Simulation summary

We ran LDA on K2Li2MgZnTe4 (Cm) (remark: doubtful: it includes the strain energy of another functional's geometry) and found that its formation energy referenced to the P3m1 phases of KLiZnTe2 and KLiMgTe2 is 2.729 meV/atom.